DFT results

a-InGaZnO (In:Ga:Zn = 10:1:1), O atom (bonded to 4 In; 3.70 Å from the defect) at an O vacancy (charge +2; the missing O was bonded to 2 In and 1 Zn; nearest metals In at 2.4 Å, Zn at 2.5 Å, In at 2.6 Å, In at 3.3 Å and In at 3.6 Å) by r²SCAN (remark: not checked against measurements; a learned potential made the glass; the structure isn't a minimum in HSE06; includes a lasting rearrangement of the glass; without the cell's charged background, about 0.2 eV higher per unit of positive charge; with the core hole its sign may differ) -> initial-state O 1s core-level shift (CLS) from the mean O binding energy in the defect-free film 0.41 eV, initial-state O 1s core-level binding energy shift relative to the same atom in the defect-free structure -0.23 eV
a-In-Zn-O (cation ratio In:Zn = 1:2), O atom (bonded to 1 In and 3 Zn at 1.91 to 2.40 Å), defect-free, quenched sample 3 by r²SCAN (remark: such values missed their lab check; a learned potential made the glass) -> electric quadrupole coupling constant C_Q of the O-17 nucleus 3.09 MHz, ηQ 0.87